Computed values

crystal; case; functional; remark; result
the reaction Mo(C6H6)* → Mo(cyclo[CCHCHCHCHCH])* + H* on Mo(321); -; r²SCAN+rVV10//rev-vdW-DF2; this method puts whole depositions too far uphill; reaction energy relative to isolated adsorbed species, without coadsorbate interactions -0.45 eV
reaction Ti(N(CH3)2)2(NH2)Cl* → Ti(N(CH3)2)2(HCl)(NH)* on N/Ti-terminated TiN(100); -; optB88-vdW//rev-vdW-DF2; this method puts whole depositions too far uphill; reaction energy relative to isolated adsorbed species, without coadsorbate interactions 2.53 eV
cleavage of fluorine from surface-bound AlFI₃, with AlI₃ and F both staying adsorbed, on Al₃Ti(110) terminated by aluminum; -; rev-vdW-DF2; this method puts whole depositions too far uphill; reaction energy relative to isolated adsorbed species, without coadsorbate interactions -0.50 eV
iodine transfer from adsorbed MoOI₂ to the Si-terminated (10-11) surface of hexagonal MoSi₂ to form adsorbed MoOI; -; optB88-vdW//rev-vdW-DF2; "this method puts whole depositions too far uphill; the surface itself rearranges"; reaction energy relative to isolated adsorbed species, without coadsorbate interactions -0.05 eV
clean (0001) surface of ruthenium; "reaction Ru(EtCp)2 → C14H17Ru* + H* (by C-H scission; Ru(EtCp)2 = bis(ethylcyclopentadienyl)ruthenium) at a full inhibitor layer of trimethoxy(propyl)silane (bound by Si(nPr)(OMe)3 → SiC6H15O3* + ½ H2; 1.9 per nm²), A = 1.57 nm² per cell"; r²SCAN+rVV10; not checked against measurements; E(adsorbed products) − E(separated reactants) -0.17 eV
surface reaction SiIN(CH₃)₂_ads → N(CH₃)₂_ads + SiI_ads on NbSi₂(10-12), Si termination; -; rev-vdW-DF2; "not checked against measurements; a pose with a barely broken bond is lower"; reaction energy relative to isolated adsorbed species, without coadsorbate interactions -0.36 eV
elementary step Al(CH₃)₂ClI* → Al(CH₃)ClI* + CH₃* on θ-CuAl₂(001) with Al termination; -; RPBE//rev-vdW-DF2; this method puts whole depositions too far uphill; reaction energy relative to isolated adsorbed species, without coadsorbate interactions -0.30 eV
borophosphosilicate glass with a 3:2:14 molar ratio of boron to phosphorus to silicon (model composition Si₂₈B₆P₄O₇₅); reaction P-O + H2O → P-OH + H-O of one molecule with one P-O bond, single representative site, bond length 1.56 Å, bond angle 151° at the leaving O, nearest neighbors 4 O for the attacked P and 1 P and 1 Si for the leaving O; rev-vdW-DF2 on r²SCAN+rVV10 geometries; "the same calculation in r2SCAN+rVV10 missed its lab check on reaction energies; the glass is a bond-switching model"; reaction energy relative to the gas-phase molecule and the pristine glass (negative = exothermic) -0.40 eV
Au(111) with a terrace Cl coverage of 5.2 nm⁻²; etch step *AuCl + *Cl → AuCl2(g) (the Au is an adatom, and takes Cl from the terrace), surface area of 1.16 nm² per cell; r²SCAN+rVV10; not checked against measurements; ΔEr for forming the adsorbed products, before they desorb -0.82 eV
elementary step CHNH₂* → CHNH* + H* on the N-terminated (10-11) surface of ε-phase TaN; -; r²SCAN+rVV10//rev-vdW-DF2; not checked against measurements; reaction energy relative to isolated adsorbed species, without coadsorbate interactions -1.51 eV
reaction Ir(cyclo[C(CHCH3)CHCHCHCH])* → Ir* + cyclo[C(CHCH3)CHCHCHCH]* on Si-terminated IrSi(011) (axes b < a < c); -; rev-vdW-DF2; this method puts whole depositions too far uphill; reaction energy relative to isolated adsorbed species, without coadsorbate interactions 1.52 eV
Ir(111) with 1.0 O per nm² on its terrace; etch step *Ir + *O → IrO(g) (the Ir is an adatom, and takes O from the terrace), 1.02 nm² cell; r²SCAN+rVV10; not checked against measurements; "ΔEr for forming the adsorbed products, before they desorb -0.05 eV; reaction energy to the adsorbed product in its lowest form found -1.18 eV"
the reaction SiHI3* → SiHI2* + I* on Si-terminated TaSi2(10-12); -; RPBE//rev-vdW-DF2; "not checked against measurements; the surface itself rearranges"; reaction energy relative to isolated adsorbed species, without coadsorbate interactions -1.01 eV
non-crystalline Al₂O₃ with 7.2 surface OH groups per square nanometer; "reaction O-H* + MoO2Cl2 → O-MoO2Cl* + HCl at a full inhibitor layer of butanoic acid (bound by nPrCOOH + OH* → C4H7O2* + H2O; 4.5 per nm²), A = 1.11 nm² per cell"; rev-vdW-DF2//r²SCAN+rVV10; "not checked against measurements; one patch of a glass that a learned potential made; the slab has a lower form"; ΔEr for non-interacting reactants going to non-interacting products 1.49 eV
decomposition of adsorbed SiI₃N(C(CH₃)(NCH(CH₃)₂))(CH(CH₃)₂) to adsorbed N,N'-diisopropylacetamidinate and adsorbed SiI₃ on the Ni termination of δ-Ni₂Si(100) (indexed with b < a < c); iPr-amd: N,N'-diisopropylacetamidinate; r²SCAN+rVV10//rev-vdW-DF2; "not checked against measurements; a lower, chelated state may have been missed"; reaction energy relative to isolated adsorbed species, without coadsorbate interactions -2.12 eV
a-Y₂Si₂O₇; reaction Si-O + H2O → Si-OH + H-O of one molecule with one Si-O bond, at one 1.57 Å bond of the attacked SiO4 unit, selected for low transition-state energy, the leaving O bridging 1 Si and 1 Y at an angle of 139°; rev-vdW-DF2 on r²SCAN+rVV10 geometries; "the same calculation in r2SCAN+rVV10 missed its lab check on reaction energies; a learned potential made the glass; other bonds change too; the search is unsure in glasses with a metal; the attacked bond doesn't fully break; includes a lasting rearrangement of the glass"; reaction energy relative to the gas-phase molecule and the pristine glass (negative = exothermic) -0.31 eV